Q: What does DFT-r2SCAN give for BaCu3 (R-3m)?
A: The crystal density is 6.38 g/cm3, the E<sub>compound</sub> − E<sub>competing</sub> phases is -5 meV atom⁻¹, the cohesive energy E<sub>c</sub> is 3.46 eV atom⁻¹ and the DOS at E<sub>F</sub> is 0.41 per eV per atom.